Calculated properties

an O vacancy near the interface of SiO2 on polar Al0.25Ga0.75N surfaces (2.7 Å into the amorphous SiO2 from interface 2, the N face, (000-1), of Al0.25Ga0.75N against SiO2, at a site bonded to 2 Si) was studied in TASK (remark: one site in one model; shallow levels aren't counted; includes a wider rearrangement of the stack), where its most stable defect charge state with the Fermi energy at the valence-band maximum of Al0.25Ga0.75N equals 2 e and its stable charge state for the Fermi level at the Al0.25Ga0.75N conduction band minimum equals 0.00 e.

near-interface N vacancy in Al2O3/Al0.25Ga0.75N(0001) (1.5 Å into the Al0.25Ga0.75N from interface 1, the Ga face, (0001), of Al0.25Ga0.75N against Al2O3) was studied in r2SCAN (remark: one site in one model; shallow levels aren't counted; the defect moves or rebonds away from this site; a lower state of another sort isn't counted), where its most stable defect charge state with the Fermi energy at the valence-band maximum of Al0.25Ga0.75N equals 3 e and its stable charge state for the Fermi level at the Al0.25Ga0.75N conduction band minimum equals 1 e.